- InAlCO [P3m1], +2.4% (0001) biaxial strain: PBE+D3 (remark: doubtful: the average over energy may be far from the value at the Fermi level itself, and can even change the other way) N(E) within ~0.2 eV of EF 0.131 states/eV per atom
- Hf2Sn2TeS3Se4, sheet, +2% biaxial strain in its plane: HSE06@PBE theoretical smallest direct gap 0.956 eV
- CaAg4Cd2Sn [R-3m]: PBE crystallographic density Dx 7.773 g/cm³, mean nearest-neighbour distance 2.946 Å, cell parameter a 4.881 Å, cell parameter along the c axis 25.32 Å, mean bond length between the Ca site and its 8 nearest neighbours 3.124 Å
- W₃Mo₅ [C2/m]: PET-OMAD-S (machine-learned potential) (remark: without LO-TO splitting) highest-frequency Γ mode without LO–TO splitting 247 cm⁻¹